crystal & space group & method & ⟨ε∞⟩ & long-wavelength refractive index n∞ averaged over polarisation directions \\
\hline
monoclinic MgBe2ZnSe3S & Cm, #8 & r2SCAN+D3(BJ)-ATM & 5.295 & 2.301 \\